DFT results

1. CrCdO$_{6}$I (No. 163), spins alternating (0001) planes: r2SCAN meta-GGA net magnetization 0.00 μ_B/atom
2. Ta$_{3}$Sc$_{2}$S$_{6}$ (No. 155): DFT (PBEsol) density of states within about 0.4 eV of the Fermi energy 0.606 states/eV per atom
3. ordered Mo$_{0.125}$W$_{0.875}$ (No. 123): MS-PBEl volume per atom 15.7 Å³/atom
4. Cs$_{2}$BaTe$_{2}$ (No. 72): HSE06 hybrid DFT computed direct gap E$_{g}$,dir 2.848 eV, m$_{h}$* (harmonic average over directions) 1.103 m_e